Computed values

With scalar-relativistic ωB97M-V, we obtain for the Nb + Te system (two neutral atoms in free space) (lowest-energy electronic solution found, classical scattering integral over the repulsive part of the pair potential, energy as ECM) (remark: not checked against measurements) a diffusion cross-section Q⁽¹⁾ at E = 100 eV of 5.60 Å², a diffusion cross-section Q⁽¹⁾ at E = 300 eV of 3.48 Å², a diffusion cross-section Q⁽¹⁾ at E = 1000 eV of 1.90 Å² and a diffusion cross-section Q⁽¹⁾ at E = 3000 eV of 1.03 Å².
Calculations on the Ne + Xe system (two neutral atoms in free space) (lowest-energy electronic solution found, classical scattering integral over the repulsive part of the pair potential, energy as ECM) with scalar-relativistic r²SCAN (remark: this method missed its lab check on noble gases' repulsion below 80 eV) yield a diffusion cross-section Q⁽¹⁾ at E = 100 eV of 3.61 Å², a diffusion cross-section Q⁽¹⁾ at E = 300 eV of 2.16 Å², a diffusion cross-section Q⁽¹⁾ at E = 1000 eV of 1.06 Å² and a diffusion cross-section Q⁽¹⁾ at E = 3000 eV of 0.494 Å².
With scalar-relativistic CCSD(T), we obtain for the Xe + Cs system (two neutral atoms in free space) (lowest-energy electronic solution found, classical scattering integral over the repulsive part of the pair potential, energy as ECM) (remark: not checked against measurements) a diffusion cross-section Q⁽¹⁾ at E = 100 eV of 7.25 Å² and a diffusion cross-section Q⁽¹⁾ at E = 300 eV of 4.25 Å².
With scalar-relativistic Hartree-Fock, we obtain for an isolated pair of neutral Li and I atoms (lowest electronic state found, classical scattering by the repulsive part of the potential, by centre-of-mass energy) (remark: not checked against measurements) a diffusion cross-section Q⁽¹⁾ at E = 100 eV of 2.39 Å², a diffusion cross-section Q⁽¹⁾ at E = 300 eV of 1.24 Å², a diffusion cross-section Q⁽¹⁾ at E = 1000 eV of 0.515 Å² and a diffusion cross-section Q⁽¹⁾ at E = 3000 eV of 0.203 Å².